| Crystal | Space group | Functional | Result |
|---|---|---|---|
| LuYC2Br2 | Cm | r2SCAN+rVV10 | heat of formation -1.27 eV atom⁻¹ |
| Al4Li | P-3m1 | r2SCAN | heat of formation 0.00 eV atom⁻¹ |
| LiHgSeBr | Pmm2 | HSE06 | heat of formation -0.97 eV atom⁻¹ |
| In4Pt3 | P4/mmm | r2SCAN | crystallographic density Dx 12.69 g/cm3; energy relative to competing phases 123 meV atom⁻¹; cohesive energy 4.30 eV atom⁻¹; DOS at EF 0.36 per eV per atom |